[r²SCAN+rVV10] clean InP(110), reaction GaCl(g) → GaCl* (adsorption of a growth species), 1.47 nm² cell (remark: charges from the smooth valence density): Bader charge of the adsorbed Ga atom = 0.57 e, Bader charge of the adsorbed Cl atom = -0.64 e